DFT results

Nb6MnRh (Pm-3), neutral Rh on the Nb site (RhNb), supercell of 32 atoms by DFT-r2SCAN (remark: doubtful: the cells may be in different spin or electronic states, so their differences needn't come from the stated change) -> density of states N(E) averaged over approximately EF ± 0.4 eV 0.934 states/eV per atom, spin polarization near EF -11.52 %, total magnetic moment per cell 8.755 Bohr magnetons, largest single-site spin moment (m_max) 3.419 Bohr magnetons
Al4PAs2Sb (100) surface (I-42m), slab thickness = 11.5 Å by SG4 -> ionization potential 5.0 eV
Ni4AuIn (F-43m), neutral In vacancy (VIn), 24-atom supercell, referenced to the pure elements by AM05 (remark: not the ground state; doubtful: it includes the strain energy of another functional's geometry) -> E_f 2.7 eV
CsMoO3 (001) surface (P2_1/m), slab thickness = 14.2 Å by DFT-HSE06 -> computed band-gap energy 3.0 eV
Hf5Co4Zn (110) surface (P4/mmm), slab thickness = 4.4 Å by HISS -> net spin moment 0.0 μ_B/atom
Co2Al2Ge (P-3m1), neutral Al-on-Ge antisite, 30-atom cell, from the pure elements by DFT-PBEsol -> E_f -0.1 eV
Y3PtAl3Ge2 (10-10) surface (P-62m), slab thickness = 6.0 Å by DFT (LDA) (remark: doubtful: it includes the strain energy of another functional's geometry) -> surface energy σ 1.4 J/m2
TlCoB2O6 (R-3), Mn incorporated on the Co sublattice (MnCo), 1 in every 4 substituted by MVS (remark: doubtful: the cells may be in different spin or electronic states, so their differences needn't come from the stated change) -> total magnetic moment per cell 14 Bohr magnetons, largest single-site spin moment (m_max) 3.093 Bohr magnetons
Al5GaP5As (P1) by DFT-r2SCAN -> hole conductivity effective mass (directional harmonic mean) 0.325 m₀, Hill shear modulus 51.28 GPa, Hill-averaged Young's modulus 128.7 GPa, E_mix (ref. Ga6P5As and Al6P5As, both C2) 3.262 meV/atom, Poisson's ratio from the Hill-averaged bulk and shear moduli 0.255, empirical-model Hv 7.744 GPa
GaSF (P3m1), two-dimensional structure, 2-layer slab by DFT-r2SCAN -> computed band-gap energy 0.7 eV
Li2CaI4 (110) surface (C2/m), slab thickness = 8.6 Å by DFT-HSE06 -> electron affinity χ 2.2 eV
Ru8SiGe7 (R3) by DFT-PBEsol -> Hill shear modulus 91.36 GPa, Hill-averaged Young's modulus 237.9 GPa, frequency of the highest optical mode at Γ in the computed cell 408.8 cm-1, E_mix (ref. RuSi and RuGe, both P213) 5.174 meV/atom, Poisson's ratio from the Hill-averaged bulk and shear moduli 0.302, longitudinal acoustic velocity (polycrystalline average) 5.670 km/s
HgZn4S3Te2 (11-20) surface (R3m), slab thickness = 8.1 Å by DFT-PBEsol -> ionization potential 5.5 eV
D019 WIr3 (10-10) surface, slab thickness = 9.5 Å by MACE-MPA-0 (machine-learned potential) -> surface energy σ 2.9 J/m2
Sc3InO (R-3m) by DFT-r2SCAN -> a 6.269 Å, length of lattice vector c 7.683 Å
MgSeO4 (I-4), vanadium incorporated on the Se sublattice, 1 in every 8 substituted by DFT-PBEsol -> energy of substitution -3.6 eV